Simulation summary

When Fr<sub>4</sub>TlIBr<sub>4</sub> [No. 63] is calculated with r²SCAN+rVV10, the mass density is 6.32 g cm⁻³ and the E<sub>compound</sub> − E<sub>competing</sub> phases is 13 meV per atom.

When ZnFeOCl<sub>3</sub> [No. 4] is calculated with r²SCAN+U+rVV10, the mass density is 2.92 g cm⁻³ and the E<sub>compound</sub> − E<sub>competing</sub> phases is 119 meV per atom.

We ran r²SCAN on Mn2RuPd3Pt6 [P-3m1] and found that its mass density is 15.71 g cm⁻³, its E<sub>compound</sub> − E<sub>competing</sub> phases is 40 meV per atom, its E<sub>coh</sub> is 5.23 eV per atom and its DOS(E<sub>F</sub>) is 0.70 per eV per atom.

We ran GGA-PBE on CsBaCl<sub>3</sub> [No. 63] and found that its mass density is 3.15 g cm⁻³, its E<sub>compound</sub> − E<sub>competing</sub> phases is 26 meV per atom and its E<sub>coh</sub> is 3.74 eV per atom.

When ZrBe<sub>2</sub>P<sub>2</sub> [No. 194] is calculated with r²SCAN, the mass density is 4.03 g cm⁻³, the E<sub>compound</sub> − E<sub>competing</sub> phases is 77 meV per atom, the E<sub>coh</sub> is 4.73 eV per atom and the DOS(E<sub>F</sub>) is 0.07 per eV per atom.

We ran r²SCAN on NaEuAsS<sub>4</sub> [No. 40] and found that its mass density is 3.73 g cm⁻³, its E<sub>compound</sub> − E<sub>competing</sub> phases is 14 meV per atom and its E<sub>coh</sub> is 3.69 eV per atom.

When lakargiite (calcium zirconium trioxide) is calculated with r²SCAN, the mass density is 4.62 g cm⁻³, the E<sub>compound</sub> − E<sub>competing</sub> phases is -20 meV per atom and the E<sub>coh</sub> is 6.85 eV per atom. Experimentally, CaZrO3 (Pnma) has a density of 4.621 g/cm³ (perovskite type, X-ray cell volume).

When gamma-lithium iron dioxide is calculated with r²SCAN+U, the mass density is 4.40 g cm⁻³ and the E<sub>compound</sub> − E<sub>competing</sub> phases is -66 meV per atom. Measurements on LiFeO2 (cubic, Fm-3m) find a density of 4.368 g/cm³ (single crystal).

We ran r²SCAN+U on MgVO<sub>3</sub> [No. 9] and found that its mass density is 4.15 g cm⁻³ and its E<sub>compound</sub> − E<sub>competing</sub> phases is 54 meV per atom.

We ran r²SCAN on MnRhH2 [P4/mmm] and found that its mass density is 7.52 g cm⁻³, its E<sub>compound</sub> − E<sub>competing</sub> phases is -11 meV per atom, its E<sub>coh</sub> is 3.56 eV per atom and its DOS(E<sub>F</sub>) is 0.19 per eV per atom.

When La4Ga9Ge [Amm2] is calculated with r²SCAN, the mass density is 6.67 g cm⁻³, the E<sub>compound</sub> − E<sub>competing</sub> phases is 0 meV per atom, the E<sub>coh</sub> is 3.98 eV per atom and the DOS(E<sub>F</sub>) is 0.21 per eV per atom.

We ran r²SCAN+rVV10 on Eu2HIF2 [P-3m1] and found that its mass density is 6.67 g cm⁻³, its E<sub>compound</sub> − E<sub>competing</sub> phases is 40 meV per atom and its E<sub>coh</sub> is 4.44 eV per atom.

When Zn3Cr3O8 [R-3m] is calculated with r²SCAN+U, the mass density is 5.50 g cm⁻³, the E<sub>compound</sub> − E<sub>competing</sub> phases is 28 meV per atom and the DOS(E<sub>F</sub>) is 0.28 per eV per atom.

We ran r²SCAN on Sr2CaNbN3 [P21/m] and found that its mass density is 4.32 g cm⁻³, its E<sub>compound</sub> − E<sub>competing</sub> phases is 54 meV per atom and its E<sub>coh</sub> is 4.88 eV per atom.

We ran r²SCAN on tetragonal lead(II) titanate [No. 99] and found that its mass density is 7.60 g cm⁻³, its E<sub>compound</sub> − E<sub>competing</sub> phases is -27 meV per atom and its E<sub>coh</sub> is 5.75 eV per atom. Measurements on it find a density of 7.82 g/cm³ (macedonite, tetragonal, natural mineral).

We ran r²SCAN on SrNiRuAs<sub>2</sub> [No. 129] and found that its mass density is 6.90 g cm⁻³, its E<sub>coh</sub> is 4.44 eV per atom and its DOS(E<sub>F</sub>) is 0.601 per eV per atom.